Computed values

free-standing (100) slab of polar orthorhombic (Pca21) Hf0.5Zr0.5O2 with 6 cation layers, polar axis c, Hf and Zr in alternate planes, 1×2 cell, bare, doped with 1 Ce for Hf per 51 Å² cell, dopants in the second cation layer at the face with the lower vacuum level before doping by r2SCAN+rVV10 (remark: not checked against measurements) -> solution energy (taking up fluorite CeO2 and giving off monoclinic HfO2) 0.551 eV per Ce, change on doping in the vacuum-level step (face with the higher vacuum level before doping minus face with the lower vacuum level before doping) 0.06 eV
a free-standing (001) film of 6 cation layers cut from polar orthorhombic (Pca21) ZrO2, polar axis c, 1×2 cell, with 2 × (OH⁻ added on the positive face and H⁺ added on the negative face), doped with 1 Ce for Zr per 53 Å² cell, dopants in the outermost cation layer at the polarization's negative face by r2SCAN on r2SCAN+rVV10 geometries (remark: not checked against measurements) -> solution energy (taking up fluorite CeO2 and giving off monoclinic ZrO2) -0.264 eV per Ce